{"formula": "CH₃CH₂CH₂CH₃* on Si-terminated t-WSi₂(112)", "xc": "detailed balance with unit sticking on optB88-vdW//rev-vdW-DF2", "remark": "the same calculation in rev-vdW-DF2 missed its lab check on binding energies", "log10 k_des(200 °C) in s⁻¹": 10.7, "log10 k_des(300 °C) in s⁻¹": 11.4, "log10 k_des(400 °C) in s⁻¹": 11.9}
{"formula": "beta-Si₃N₄", "case": "B_Si, charge -1", "xc": "DFT-HSE06", "on-site spring constant k_min of boron in the most compliant direction [eV/Å²]": 20.0, "on-site force constant of B along the intermediate principal axis [eV/Å²]": 21.5, "largest eigenvalue of the on-site force-constant matrix of B [eV/Å²]": 22.3}
{"formula": "wurtzite AlN with Mg on 16.7% of the cation sites and Ti on 16.7% of the cation sites", "case": "(0001) film at -3% biaxial strain, one quasi-random Al32Mg8Ti8N48 cell", "xc": "DFT-PBEsol", "remark": "not checked against measurements", "cell parameter a [Å]": 3.097, "c-axis length [Å]": 5.140}
{"formula": "zinc-blende BAs", "case": "Hf_B, charge +1, Hf relaxed off the site", "xc": "DFT-PBEsol", "remark": "from a small supercell, whose images affect the defect strongly", "on-site spring constant k_min of hafnium in the most compliant direction [eV/Å²]": 6.4, "on-site force constant of Hf along the intermediate principal axis [eV/Å²]": 25.4, "largest eigenvalue of the on-site force-constant matrix of Hf [eV/Å²]": 25.4}
{"formula": "clean Ru(0001)", "case": "tetrakis(dimethylamido)hafnium adsorbed on a full inhibitor layer of hexamethyldisilazane (bound by SiMe3(NHSiMe3) → Si2C6H18N* + ½ H2; 1.9 per nm²), 1.57 nm² cell", "xc": "rev-vdW-DF2//r2SCAN+rVV10", "remark": "not checked against measurements", "molecular adsorption energy (negative if bound) [eV]": -0.53}
{"formula": "reduced-density amorphous InGaZnO₄ (ρ = 5.24 g cm⁻³)", "case": "O atom (bonded to 2 Ga and 2 Zn at 1.96 to 2.07 Å), defect-free, quenched sample 6", "xc": "r2SCAN with semicore states", "remark": "such values missed their lab check; a learned potential made the glass", "C_Q(¹⁷O) [MHz]": 1.76}
{"formula": "the first transition state in the aqueous cleavage of the Ge-O bond of Ge(OH)3-OSiH3 (a cluster model of SiGe's oxide) by water", "case": "3 further explicit waters, in pure water, associative path; at this point: Ge-O forms", "xc": "ωB97M-V/SMD//B3LYP-D4", "WBI(Ge–O_leaving)": 0.73, "IAO partial charge of the central Ge [e]": 1.78, "leaving O atom charge (IAO) [e]": -0.98, "Wiberg index for the partially formed Ge-O bond": 0.09}
{"formula": "monoclinic ZrO₂(1̄11) hydroxylated to 4.5 bridged OH groups/nm²", "case": "Cl atom (in Cl2HHfO; bonded to Hf) of the adsorbed product of the step O-HfCl3* + H2O → O-HfCl2(OH)* + HCl (earlier: HfCl4 binds at O-H and loses Cl as HCl), coverage 0.75 per nm²", "xc": "PBEsol ΔSCF on r2SCAN+rVV10 geometries", "remark": "its lab check passed, but had no case like this; the product may have lower forms", "Cl 2p3/2 binding energy (referenced to the vacuum level of the adsorbate-free surface, calibrated to one measured line) [eV]": 203.15}
{"formula": "NbCl₂* + H* -> NbCl* + HCl* step on the Si-terminated NbSi₂(101̄2) slab", "xc": "harmonic transition-state theory on r2SCAN+rVV10//rev-vdW-DF2", "remark": "the same calculation in rev-vdW-DF2 missed its lab check on barriers", "300 °C reverse rate constant per site at unit coverages, log10(k/s⁻¹)": 11.4}
{"formula": "a-SiO₂ (4.1 OH/nm²)", "case": "reaction O-H* + Hf(OtBu)4 → O-Hf(OtBu)3* + tBuOH (Hf(OtBu)4 = tetrakis(tert-butoxo)hafnium) at a full inhibitor layer of acetic acid (bound by AcOH + OH* → C2H3O2* + H2O; 3.4 per nm²), less one molecule per cell,, 1.45 nm² cell", "xc": "ωB97M-V//r2SCAN+rVV10", "remark": "not checked against measurements; one patch of a glass that a learned potential made; the slab has a lower form", "reaction energy from the separated reactants to the adsorbed products [eV]": -1.65}
{"formula": "a-HfO₂ (6.7 OH/nm²)", "case": "reaction [C2H3O2]* + Hf(OtBu)4 → OtBu* + [C2H3O2]Hf(OtBu)3* (Hf(OtBu)4 = tetrakis(tert-butoxo)hafnium) at a full inhibitor layer of acetic acid (bound by AcOH + OH* → C2H3O2* + H2O; 6.7 per nm²), less one molecule per cell,, 1.19 nm² cell, gas at 10 Pa", "xc": "transition-state theory on optB88-vdW//r2SCAN+rVV10", "remark": "not checked against measurements; crowded by its periodic images; from a constrained structure, not a true saddle; one patch of a glass that a learned potential made; other bonds change too; with estimated vibrations", "decadic logarithm of the rate coefficient in s⁻¹ for reaction out of the adsorbed state at 250 °C": -4.7}
{"formula": "elementary step CH₃NH₂* → CH₃* + NH₂* on IrAl(110) with mixed Al/Ir termination", "xc": "r2SCAN+rVV10//rev-vdW-DF2", "remark": "the same calculation in rev-vdW-DF2 missed its lab check", "ETS − EIS, with the adsorbed reactant as initial state [eV]": 2.20, "saddle-point energy with respect to the gaseous reactant [eV]": 0.88}
{"formula": "AlN", "sg": "P63mc", "case": "Al vacancy at the threading mixed (a+c) dislocation, Burgers vector 1/3⟨11-23⟩, line along [0001], glide plane (1-100), lowest core structure found, one defect per 10.0 Å of line", "xc": "DFT-r2SCAN", "remark": "not checked against measurements", "charge transition level ε(-2/-3) in the bulk, relative to the VBM [eV]": 2.48}
{"formula": "gaseous GaMe2(dmae)", "case": "name: (2-dimethylaminoethoxo)dimethylgallium", "xc": "ωB97M-V//ωB97X-D3(BJ)", "energy change of the cation on relaxation from the neutral geometry [eV]": -0.38}
{"formula": "gaseous VO2Br", "case": "name: bromodioxovanadium", "xc": "ωB97X-D3(BJ)", "zero-point energy EZP [eV]": 0.203}
{"formula": "rutile TiO₂ codoped with 1 Al_Ti and 1 P_Ti per 16 f.u.", "case": "lowest arrangement found, stress-free, space group P1, the ideal rutile cell's axes a ≤ b", "xc": "PBEsol on r2SCAN+rVV10 geometries", "remark": "this method missed its lab check; the rutile cell can't hold a distortion that may lower it", "high-frequency dielectric constant along a": 6.29, "relative permittivity at optical frequencies for E ∥ b": 6.34, "optical dielectric constant along the c axis": 7.53}
{"formula": "HiPr-amd adsorbed on Si-terminated CoSi2(111)", "case": "HiPr-amd: N,N'-diisopropylacetamidine", "xc": "optB88-vdW//rev-vdW-DF2", "remark": "the same calculation in rev-vdW-DF2 missed its lab check", "binding energy to the surface (negative if bound) [eV]": -1.67, "formation energy relative to CH₄(g), NH₃(g) and H₂(g) [eV]": 4.96}
{"formula": "V_O defect in amorphous In-Ga oxide, In/Ga = 3/1", "case": "mean over samples", "xc": "DFT-r2SCAN", "remark": "a learned potential made the glass; not checked against measurements", "activation energy for long-range migration out of the deepest trap site, charge +2 [eV]": 1.40}
{"formula": "gas-phase dissociation GaH3(OMe2) → GaH3 + Me2O", "xc": "r2SCAN-D4//ωB97X-D3(BJ)", "remark": "not checked against measurements", "D_0 [eV]": 0.68}
{"formula": "diamond-cubic Ge", "sg": "Fd-3m", "case": "vacancy of Ge next to interstitial O, in its lowest form at each charge", "xc": "DFT-HSE06", "ΔE^f (q = 0, hydrostatic, ΔV/V0 = -1.5%) [meV]": -106, "ΔE^f (q = 0, hydrostatic, ΔV/V0 = +1.5%) [meV]": 89, "change in defect formation energy at -2% biaxial strain in the (001) plane, most favorable orientation, charge state 0 [meV]": -611, "change in defect formation energy at +2% biaxial strain in the (001) plane, most favorable orientation, charge state 0 [meV]": -39, "E_form(ε = -1%) − E_form(ε = 0), uniaxial σ ∥ [110], q = 0, lowest-energy orientation [meV]": -148, "E_form(ε = +1%) − E_form(ε = 0), uniaxial σ ∥ [110], q = 0, lowest-energy orientation [meV]": -8}
{"formula": "elementary step cyclo[CCH₂CH₂CHCCHCH₂CH]* + O* -> cyclo[CCCH₂CH₂CCHCH₂CH]* + OH* on the Ir(111) surface", "xc": "harmonic transition-state theory on r2SCAN+rVV10//rev-vdW-DF2", "remark": "the same calculation in rev-vdW-DF2 missed its lab check on barriers", "log10 k_fwd (s⁻¹ per site, unit coverages) at 200 °C": 0.2, "log10 k_fwd (s⁻¹ per site, unit coverages) at 300 °C": 2.5, "log10 k_fwd (s⁻¹ per site, unit coverages) at 400 °C": 4.1, "300 °C reverse rate constant per site at unit coverages, log10(k/s⁻¹)": 1.1}
{"formula": "the gas-phase dissociation HN3 → N2H + N", "case": "parent molecule: hydrazoic acid", "xc": "B2GP-PLYP-D3(BJ)//ωB97X-D3(BJ)", "remark": "not checked against measurements", "D_0 [eV]": 4.44}
{"formula": "fluorine interstitial (F_i) in amorphous In-Zn oxide with In:Zn = 2:1", "case": "charge -1, as a fluoride ion, with F bonded to In at 2.15 Å, In at 2.29 Å", "xc": "DFT-r2SCAN", "remark": "a learned potential made the glass", "maximum harmonic wavenumber ν̃_max of the defect atoms, host held fixed [cm-1]": 358, "net charge on that F (Bader partitioning) [e]": -0.82}
{"formula": "gaseous RuCp2", "case": "10 Pa in 100 Pa of N2", "xc": "unimolecular rate theory on ωB97M(2)//PBE0-D3(BJ)", "remark": "the same calculation in ωB97M-V missed its lab check on main-group rates", "log10(k_max / s⁻¹) for total one-step unimolecular decomposition at 100 °C, with k_max an upper bound": -49.4, "log10(k_max / s⁻¹) for total one-step unimolecular decomposition at 200 °C, with k_max an upper bound": -35.1, "log10(k_max / s⁻¹) for total one-step unimolecular decomposition at 300 °C, with k_max an upper bound": -25.8, "log10(k_max / s⁻¹) for total one-step unimolecular decomposition at 400 °C, with k_max an upper bound": -19.2}
{"formula": "hydrogen–vanadium neutral-atom pair in isolation", "case": "lowest electronic state found, relative to the separate atoms", "xc": "scalar-relativistic LDA", "remark": "not checked against measurements", "V(r = 0.25 Å) [eV]": 379.3, "V(r = 0.3 Å) [eV]": 257.7, "V(r = 0.35 Å) [eV]": 178.7, "V(r = 0.4 Å) [eV]": 126.1, "V(r = 0.45 Å) [eV]": 90.51, "V(r = 0.5 Å) [eV]": 66.08}
{"formula": "Hf-substituted brookite TiO₂ (1 Hf replacing Ti per 16 formula units)", "case": "stress-free, space group P1", "xc": "HSE06 on r2SCAN+rVV10 geometries", "remark": "not checked against measurements; the brookite cell's phonons weren't tested", "calculated electronic band gap [eV]": 3.94}
{"formula": "the second transition state in the aqueous cleavage of the In-N bond of In(OH)F(H2O)-NHIn(OH)2(H2O) (a cluster model of InN) by HF with H3O⁺", "case": "3 further explicit waters, etchant at 1 mol/L, its parts already together, a path on which the metal first binds the new group; at this point: In-N breaks and H transfer", "xc": "B3LYP-D4/C-PCM", "In(central)–N(leaving) bond length [Å]": 3.014, "imaginary-mode frequency νi (magnitude) [cm-1]": 159}
{"formula": "gaseous RuHCl2⁺", "case": "triplet, cation of: dichlorohydridoruthenium", "xc": "B2GP-PLYP-D3(BJ)//ωB97X-D3(BJ)", "ΔE_elec (quintet − triplet) [eV]": 0.31}
{"formula": "F₂(ads) on clean Cu(111)", "case": "coverage 1.14 per nm², reacted: split into 2 × F (on Cu), 1 F-F bond opened", "xc": "r2SCAN+rVV10", "d_min(F_ads-Cu_surf) [Å]": 2.00}
{"formula": "a-In-Ga-O (cation ratio In:Ga = 1:5)", "case": "O atom (neighbours Ga at 1.84 Å (which has 4 O), Ga at 1.89 Å (4 O), In at 2.20 Å (5 O); 2.44 Å from the defect) at an O vacancy (charge +2; the missing O was bonded to 3 Ga; nearest metals Ga at 2.1 Å, Ga at 2.6 Å, Ga at 2.7 Å, Ga at 3.1 Å and Ga at 3.4 Å)", "xc": "r2SCAN ΔSCF", "remark": "not checked against measurements; a learned potential made the glass; includes a lasting rearrangement of the glass; without the cell's charged background, about 0.2 eV higher per unit of positive charge", "O 1s binding energy relative to the average for oxygen in the defect-free film [eV]": 0.35}
{"formula": "amorphous mixed oxide of indium, gallium and zinc in the atomic proportions 1:1:4", "case": "O atom (bonded to 1 In, 1 Ga and 1 Zn at 1.88 to 2.12 Å), defect-free, quenched sample 4", "xc": "HSE06 on r2SCAN geometries", "remark": "such values missed their lab check; a learned potential made the glass", "C_Q(¹⁷O) [MHz]": -4.17}
{"formula": "polar orthorhombic (Pca21) Hf0.5Zr0.5O2 with Al on 12.5% of the cation sites, Si on 6.25% of the cation sites and compensating vacancies on 3.12% of the O sites", "case": "stress-free, one quasi-random Hf13Zr13Al4Si2O62 cell, single domain, axis 1 the long one and 3 along the polarization as counted from fluorite", "xc": "DFT-r2SCAN", "remark": "not checked against measurements; the polar phase is strongly distorted; functionals disagree widely", "piezoelectric tensor component e33 [C/m2]": -1.10}